First-principles data

DFT-r2SCAN run on Ag at the Cu(111)/TaN(0001) coincidence interface with N-terminated WC-type TaN, on the highest-compression Cu site, 1 solute per 0.66 nm², 4:3 surface-cell ratio, 30° in-plane rotation, TaN under -0.6% and -0.6% strain (remark: not checked against measurements; an idealized interface, with no sites tried inside the TaN) finished: solute segregation energy, referenced to a substitutional site in bulk Cu (negative values favour segregation) = 0.50 eV
DFT-HSE06 run on wurtzite Ga0.75Sc0.25N alloyed with La at 4.17% of the cation sites, 0 GPa, Ga34Sc12La2N48 quasirandom supercell, single configuration (remark: this method missed its lab check) finished: calculated VBM–CBM gap (counting any defect levels) = 3.36 eV
DFT-r2SCAN run on amorphous In-Ga-Zn oxide (In:Ga:Zn = 5:1:6), In atom (bonded to 5 O and 1 H; to 6 O without the defect; 1.85 Å from the defect) at an O vacancy holding two H (charge 0; as two H on metals; the missing O was bonded to 1 In and 3 Zn; nearest metals Zn at 1.9 Å, Zn at 1.9 Å, In at 2.1 Å, Zn at 2.2 Å and In at 3.6 Å) (remark: such values missed their lab check, which had only other elements; a learned potential made the glass) finished: ¹¹⁵In nuclear quadrupole coupling constant (C_Q) = 108 MHz, quadrupolar asymmetry parameter ηQ = 0.80
DFT-r2SCAN run on rhombohedral Li1 O3 Ta1 [No. 161], LiNbO3-type phase, under pure shear stress on (01-12) along [0-111] finished: strain perpendicular to the slip plane at a shear strain of 1.4% = 0.0 %, strain perpendicular to the slip plane at a shear strain of 3.5% = -0.1 %, strain perpendicular to the slip plane at a shear strain of 7% = 0.0 %, strain perpendicular to the slip plane at a shear strain of 10.5% = 0.2 %, strain perpendicular to the slip plane at a shear strain of 14% = 1.0 %, strain perpendicular to the slip plane at a shear strain of 17.5% = 2.9 %